{"compound": "cubic Ga7AlAs8", "space_group": "F-43m, no. 216", "system": "P-for-Al substitution (P_Al), alloy with an ordered atomic arrangement", "method": "DD-RSH-CAM", "most positive thermodynamically stable charge state [e]": 2}